DFT results

Q: What does GFN1-xTB (tight binding) give for ordered CuBr$_{0.75}$Cl$_{0.25}$ in Pm$\bar{3}$m?
A: The bulk elastic modulus is 71 GPa.

Q: What does LDA give for FeSi in Fm$\bar{3}$m (remark: not the ground state; doubtful)?
A: The mean atomic volume is 12 A^3/atom.

Task: estimate the PBE result for O$_{6}$Pb$_{2}$TiZr in Pmm2 (-2.4% biaxial strain in the (010) plane) (remark: doubtful).
Answer: harmonic mean of the directional hole effective masses 0.534 m0

Task: estimate the PBE+D3(BJ) result for BiSbTe3 in R3m (+1.5% uniaxial strain along [1-100]).
Answer: mean atomic volume 32 A^3/atom